formula & space group & system & functional & remark & result \\
\hline
amorphous In-Ga-Zn oxide (In:Ga:Zn = 1:3:2) & - & O atom (bonded to 1 In, 1 Ga and 1 Zn; 2.93 Å from the defect) at an O vacancy holding one H (charge +1; as H on metal; the missing O was bonded to 2 In, 1 Ga and 1 Zn; nearest metals In at 2.0 Å, Zn at 2.1 Å, In at 2.4 Å, Ga at 3.0 Å and Ga at 3.3 Å) & LAK on r²SCAN geometries & such values missed their lab check; a learned potential made the glass & quadrupole coupling C_Q of ¹⁷O 2.85 MHz \\
monoclinic hafnia & P2$_{1}$/c, no. 14 & interstitial Fe atom, charge +2, 2 unpaired electrons, no free-carrier scattering, 1e20 defects/cm³ & PBEsol (partly with r²SCAN force constants) + T-matrix and Boltzmann transport & the same calculation in r2SCAN missed its lab check on dopants that give free carriers; the defect's scattering is probably a little low; leaves out scattering by the defect's spin or reorientation; the host's anharmonic force constants fit less well than usual; sensitive to a small gap between the defect's levels & mean phonon-defect scattering rate from the force-constant change alone (1.5 THz) 4.1 ns⁻¹; mean phonon-defect scattering rate from the force-constant change alone (2 THz) 11 ns⁻¹; mean phonon-defect scattering rate from the force-constant change alone (3 THz) 47 ns⁻¹; mean phonon-defect scattering rate from the force-constant change alone (4 THz) 71 ns⁻¹; mean phonon-defect scattering rate from the force-constant change alone (6 THz) 110 ns⁻¹; mean phonon-defect scattering rate from the force-constant change alone (8 THz) 91 ns⁻¹ \\